Pt11In5 [P2/m]
functional: r²SCAN
ΔEf: -0.5 eV/atom